Computed values

Q: What does r2SCAN give for Y2Zr2Cu2O (I4/mmm)?
A: The formation energy per atom is -1.0 eV/atom.

Q: What does r2SCAN give for tetragonal ZrAl₂Si (I4̄m2)?
A: The formation energy per atom is -0.5 eV/atom.

Task: estimate the r2SCAN result for BaSrPbTiO6 (I-4).
Answer: formation energy per atom -2.6 eV/atom